crystal & space group & case & theory & remark & result \\
\hline
Ni5Si & Cmmm & neutral N interstitial, 36-atom cell & r2SCAN & doubtful & net spin moment of the cell 6.862 μB \\
Ruddlesden-Popper K$_3$Ni$_2$F$_7$ & - & V$_{\mathrm{F}}^{×}$ center (site 1 of 3), 24-atom cell & r2SCAN+rVV10 & not the ground state & net spin moment of the cell 7 μB; largest spin moment on one atom 1.765 μB \\
ZrCo$_4$Au & F$\bar{4}$3m, #216 & Al$_{\mathrm{Co}}$ center, 1 in 16 & r2SCAN+rVV10 & doubtful & net spin moment of the cell 22.59 μB \\
SrSnF$_6$ & Fm$\bar{3}$m, #225 & In$_{\mathrm{Sn}}$ center, 1 in 4 & r2SCAN+rVV10 & - & net spin moment of the cell 0.986 μB; largest spin moment on one atom 0.154 μB \\
Li2PbGeCl6 & R3 & neutral Ge-on-Cl antisite (site 2 of 2), 40-atom cell & PBEsol & - & net spin moment of the cell 1 μB; largest spin moment on one atom 0.277 μB \\
TiVO4 & Pca21 & Al substituting for V, 1 in 8 & optPBE-vdW & - & net spin moment of the cell 6.001 μB; largest spin moment on one atom 0.937 μB \\
SrCaPb & Pnma, #62 & Ga$_{\mathrm{Pb}}$ center, 1 in 8 & r2SCAN+rVV10 & - & net spin moment of the cell 0.964 μB; largest spin moment on one atom 0.269 μB \\
delafossite CuGaO$_2$ & R$\bar{3}$m, #166 & Nb$_{\mathrm{Ga}}$ center, 25% Nb & MS1 & doubtful: the moment doesn't fit the electron count, so bands are partly filled on this k-mesh & net spin moment of the cell 1.849 μB; largest spin moment on one atom 1.242 μB \\
CaPdF4 & I4/mcm & Bi substituting for Ca, 1 in 4 & mBEEF & - & net spin moment of the cell 1 μB; largest spin moment on one atom 0.276 μB \\
CsSrBiBr$_6$ & P312, #149 & Bi$_{\mathrm{Br}}^{×}$ center, 27-atom cell & r2SCAN & - & net spin moment of the cell 2 μB; largest spin moment on one atom 1.012 μB \\
behoite (BeH$_2$O$_2$) & - & P$_{\mathrm{O}}$ center (site 2 of 2), 1 in 16 & PBEsol+D3(BJ) & - & net spin moment of the cell 1 μB \\
BaLa$_2$S$_4$ & Cmcm, #63 & F$_{\mathrm{i}}^{×}$ center, 28-atom cell & r2SCAN+D4 & doubtful: the moment doesn't fit the electron count, so bands are partly filled on this k-mesh & net spin moment of the cell 0.860 μB; largest spin moment on one atom 0.132 μB \\
Cu$_6$TaVTe$_8$ & P$\bar{4}$m2, #115 & Te$_{\mathrm{Cu}}^{×}$ center (site 1 of 3), 32-atom cell & vdW-DF-C09 & - & net spin moment of the cell 1 μB; largest spin moment on one atom 0.667 μB \\
Hf$_2$TiN$_2$O$_3$ & Amm2, #38 & V$_{\mathrm{Hf}}^{×}$ center (site 2 of 3), 48-atom cell & r2SCAN & doubtful: the moment doesn't fit the electron count, so bands are partly filled on this k-mesh & net spin moment of the cell 2.354 μB; largest spin moment on one atom 0.390 μB \\
ordered Ba$_{0.5}$Sr$_{0.5}$Te & R$\bar{3}$m, #166 & V$_{\mathrm{Te}}^{×}$ center, 28-atom cell & PBEsol & doubtful: the moment doesn't fit the electron count, so bands are partly filled on this k-mesh & net spin moment of the cell 0.989 μB; largest spin moment on one atom 0.029 μB \\
two-layer pseudowollastonite (CaSiO$_3$) & - & In$_{\mathrm{Si}}$ center (site 1 of 2), 1 in 6 & r2SCAN & - & net spin moment of the cell 1 μB; largest spin moment on one atom 0.244 μB \\
FeCo2F6 & P-31m & Al substituting for Co, 1 in 6 & OFR2 & - & net spin moment of the cell 1.793 μB; largest spin moment on one atom 3.615 μB \\
hexagonal ZnS & - & Bi$_{\mathrm{Zn}}$ center, 1 in 18 & r2SCAN & - & net spin moment of the cell 1 μB; largest spin moment on one atom 0.272 μB \\
Mg$_2$Zn$_5$Te$_7$ & Imm2, #44 & V$_{\mathrm{Zn}}^{×}$ center (site 2 of 3), 28-atom cell & r2SCAN & doubtful: the moment doesn't fit the electron count, so bands are partly filled on this k-mesh & net spin moment of the cell 1.657 μB; largest spin moment on one atom 0.268 μB \\
MnBiAsO$_5$ & P$\bar{1}$, #2 & Cr$_{\mathrm{Mn}}$ center, 1 in 4 & r2SCAN+rVV10 & - & net spin moment of the cell 1 μB; largest spin moment on one atom 4.329 μB \\
AgFeS$_2$O$_8$ & C2/m, #12 & O$_{\mathrm{i}}^{×}$ center, 36-atom cell & PBEsol & not the ground state & net spin moment of the cell 15 μB; largest spin moment on one atom 3.867 μB \\
Hf$_3$SnS$_8$ & P2/m, #10 & La$_{\mathrm{Hf}}$ center (site 1 of 2), 1 in 6 & HSE06+D3(BJ) & doubtful & net spin moment of the cell 0.500 μB; largest spin moment on one atom 0.145 μB \\
Gd$_2$SiO$_5$ & P2$_1$/c, #14 & As$_{\mathrm{Si}}$ center, 1 in 4 & r2SCAN & - & net spin moment of the cell 57 μB; largest spin moment on one atom 6.944 μB \\
CaMn$_2$Bi$_2$ & P$\bar{3}$m1, #164 & V$_{\mathrm{Bi}}^{×}$ center, 30-atom cell & LDA & doubtful: the moment doesn't fit the electron count, so bands are partly filled on this k-mesh & net spin moment of the cell 0.739 μB; largest spin moment on one atom 4.596 μB \\
CuI & - & V$_{\mathrm{I}}^{×}$ center in a sheet, 36-atom cell & r2SCAN & - & net spin moment of the cell 1 μB; largest spin moment on one atom 0.111 μB \\
ilmenite LiNbO$_3$ & - & Ru$_{\mathrm{Nb}}$ center, 1 in 8 & PBEsol+SOC & - & net spin moment of the cell 2.987 μB; largest spin moment on one atom 1.835 μB; largest orbital moment on one atom, in size 0.034 μB \\
NaLi$_2$H$_3$N$_2$ & Pm, #6 & C$_{\mathrm{N}}$ center (4-fold site), 1 in 8 & PBEsol & - & net spin moment of the cell 1 μB; largest spin moment on one atom 0.161 μB \\
Ca2CoPt3Si4 & P-4m2 & neutral Co-on-Pt antisite (5-fold site), 30-atom cell & r2SCAN & doubtful & net spin moment of the cell 2.396 μB \\
K$_2$MgCl$_2$I$_2$ & I4/mmm, #139 & H$_{\mathrm{i}}^{×}$ center, 35-atom cell & r2SCAN+D4 & - & net spin moment of the cell 1 μB; largest spin moment on one atom 0.753 μB \\
CaMgVO4F & C2/c & Y substituting for Ca, 1 in 4 & PBEsol & - & net spin moment of the cell 1 μB; largest spin moment on one atom 0.518 μB \\
CdHg3Zn4S8 & P3m1 & neutral Zn vacancy (site 4 of 4), 48-atom cell & PBEsol & doubtful: the moment doesn't fit the electron count, so bands are partly filled on this k-mesh & net spin moment of the cell 0.681 μB; largest spin moment on one atom 0.075 μB \\
Al$_3$P$_2$As & P3m1, #156 & Si$_{\mathrm{As}}$ center, 1 in 4 & LDA & doubtful: the moment doesn't fit the electron count, so bands are partly filled on this k-mesh & net spin moment of the cell 0.554 μB; largest spin moment on one atom 0.086 μB \\